transition-state theory on optB88-vdW//r2SCAN+rVV10 predicts that bis(tert-butylimido)bis(dimethylamido)molybdenum adsorbed on a full inhibitor layer of (dimethylamino)trimethylsilane (bound by SiMe3(NMe2) + H* → SiC3H9* + C2H7N; 2.8 per nm²), less one molecule per cell, on amorphous SiO2 with 4.1 OH per nm² (1.45 nm² cell) (remark: not checked against measurements; one patch of a glass that a learned potential made; the slab has a lower form; with estimated vibrations) has a lg(k_des/s⁻¹), molecular desorption, T = 150 °C of 8.5, a lg(k_des/s⁻¹), molecular desorption, T = 250 °C of 10.7 and a lg(k_des/s⁻¹), molecular desorption, T = 350 °C of 12.1.
transition-state theory on optB88-vdW//r2SCAN+rVV10 predicts that bis(ethylcyclopentadienyl)ruthenium adsorbed on a full inhibitor layer of butanoic acid (bound by nPrCOOH → C4H7O2* + ½ H2; 6.3 per nm²), less one molecule per cell, on bare (0001) face of ruthenium (simulation cell cross-section 1.57 nm²) (remark: not checked against measurements; with estimated vibrations) has a lg(k_des/s⁻¹), molecular desorption, T = 150 °C of 11.3 and a lg(k_des/s⁻¹), molecular desorption, T = 250 °C of 12.6.